Computed values

When a Cl atom (in Cl4Ta; bonded to Ta; accepting an H bond from O; one of 3 alike) of the adsorbed product of the step O-H* + TaCl5 → O-TaCl4* + HCl on α-cristobalite SiO2(101) with 4.9 single silanols per nm² (coverage 0.61 per nm²) is calculated with r2SCAN ΔSCF on r2SCAN+rVV10 geometries (remark: its lab check passed, but had no case like this; the product may have lower forms), the Cl 2p3/2 XPS binding energy referred to the vacuum level of the surface before adsorption and calibrated to a single measured peak is 204.76 eV.

We ran r2SCAN+rVV10 on the band of the Si-N stretch of NH bonded to Hf and Si (mixed with the motion of the slab's own bonds; one mode per cell) at the reacting site after the step N-H* + HfCp(NMe2)3 → N-Hf(C5H5)(NMe2)2* + HNMe2 on β-phase Si$_3$N$_4$ (0001) surface with areal densities of 6.0 NH$_2$/nm² and 6.0 NH/nm² (1.5 nm² cell) (remark: not checked against measurements; the product may have lower forms) and found that its integrated IR absorption intensity per cell, polarised along the surface normal is 160 km/mol.

We ran PBEsol ΔSCF on r2SCAN+rVV10 geometries on a C atom (in C9H24HfN3; bonded to 2 H, N and C; one of 3 alike) of the adsorbed product of the step O-H* + Hf(NEtMe)4 → O-Hf(NEtMe)3* + HNEtMe on Ge(100)-(2×1) with every dimer capped by one OH and one H, the OH groups aligned on one side of the row (coverage 0.78 per nm²) (remark: not checked against measurements; the product may have lower forms) and found that its C 1s XPS peak shift in binding energy, referenced to C with bonds to 2 H, N and C in Hf(NEtMe)4 vapour is -0.59 eV.

We ran LAK on r2SCAN geometries on an O atom (neighbours Ga at 1.83 Å (which has 4 O), Zn at 2.07 Å (4 O), In at 2.18 Å (5 O); H at 2.06 Å; 2.06 Å from the defect) at interstitial H (charge 0; as H on metal; nearest metals Zn at 2.0 Å, Ga at 2.5 Å, Zn at 2.6 Å, Ga at 2.8 Å and Ga at 3.2 Å) in amorphous InGaZnO$_4$ (a-InGaZnO$_4$) (remark: a learned potential made the glass; the structure isn't a minimum in HSE06; this form is never the stable one in HSE06) and found that its s contribution to the local spin moment in the PAW sphere is 0.012 electrons and its n$_p$↑ − n$_p$↓ within the atomic PAW sphere is 0.138 electrons.

We ran B3LYP-D4/C-PCM with no outer waters on [Cu(C$_2$H$_8$N$_2$)(OH)(H$_2$O)$_2$]⁺ dissolved in water (square pyramidal, doublet, ligand bound by 2 amine N; ligand, in any protonation state: ethylenediamine) and found that its shortest bond length from Cu to the ligand's amine N is 2.039 Å, its longest bond length from Cu to the ligand's amine N is 2.049 Å, its Cu–OH distance is 1.906 Å, its length of the shortest Cu–OH₂ bond is 2.104 Å and its maximum Cu–O(water) bond length is 2.409 Å.

We ran transition-state theory on optB88-vdW//r2SCAN+rVV10 on the reaction Hf(NMe2)4 → Hf(NMe2)3* + NMe2* (Hf(NMe2)4 = tetrakis(dimethylamido)hafnium) at a full inhibitor layer of ethanol (bound by EtOH → C2H5O* + ½ H2; 5.7 per nm²) on bare Ru(0001) (1.57 nm² cell, gas at 10 Pa) (remark: not checked against measurements; from a constrained structure, not a true saddle; the final products' energy is unknown; the inhibitors move aside, over an unknown barrier; with estimated vibrations) and found that its log10(r$_{net}$ / s⁻¹) per site at 150 °C, competing reactions neglected is -30.7, its log10(r$_{net}$ / s⁻¹) per site at 250 °C, competing reactions neglected is -26.1 and its log10(r$_{net}$ / s⁻¹) per site at 350 °C, competing reactions neglected is -22.9.

When CH$_3$CH/Ir(111) is calculated with optB88-vdW//rev-vdW-DF2 (remark: the same calculation in rev-vdW-DF2 missed its lab check), the formation energy referenced to gas-phase CH$_4$ and H$_2$ is 1.15 eV.

We ran r2SCAN on a Ga atom (bonded to 4 O; 3.73 Å from the defect) at interstitial H (charge -1; as H on metal; nearest metals Zn at 1.7 Å, Zn at 1.7 Å, Ga at 2.8 Å, Ga at 3.0 Å and Ga at 3.4 Å) in amorphous In-Ga-Zn oxide (In:Ga:Zn = 1:3:2) (remark: such values missed their lab check; a learned potential made the glass; usually not the lowest form at this charge) and found that its C_Q (e²qQ/h) of ⁷¹Ga is 15.8 MHz and its quadrupole asymmetry parameter η is 0.53.

We ran rev-vdW-DF2 on SiH2Cl2 adsorbed on bare Cu(100) (coverage 0.99 per nm², intact) (remark: at best metastable, as a reacted form is lower in r2SCAN+rVV10) and found that its shortest bond length between an Si atom of the adsorbate and an Cu atom of the surface is 2.41 Å.

We ran r2SCAN+rVV10 on a vacuum-separated Hf$_{0.5}$Zr$_{0.5}$O$_2$ (100) slab containing 6 cation layers and constructed from the monoclinic structure (space group P21/c) (Hf and Zr in alternate planes, in-plane lattice relaxed, with areas as cut, bare) (remark: the same calculation in HSE06 missed its lab check; the k-mesh can miss a band edge) and found that its ionisation energy from the bulk band edge (mean of both faces) is 7.84 eV.

When wurtzite AlN alloyed with Mg and Hf at 16.7% and 16.7% of the cation sites, respectively ((0001) film at -3% biaxial strain, one quasi-random Al32Mg8Hf8N48 cell, single domain) is calculated with r2SCAN (remark: not checked against measurements), the piezoelectric coefficient e$_{33}$ is 1.42 C/m2, the piezoelectric coefficient e$_{31}$ is -0.75 C/m2, the piezoelectric coefficient e$_{15}$ is -0.51 C/m2 and the thin-film piezoelectric stress constant e31,f (clamped) is -1.31 C/m2.

We ran r2SCAN on a freestanding 3.14 nm (100) film of IrAl (Pm$\bar{3}$m, cubic) (21 atomic layers, both faces Al-terminated, 300 K, current along [010], by projection on atomic spheres) (remark: magnetic here, unlike the bulk, perhaps spuriously) and found that its fraction of the ballistic conductance carried by surface states (more than 75% of their weight within 5 Å of the surface) is 11 %.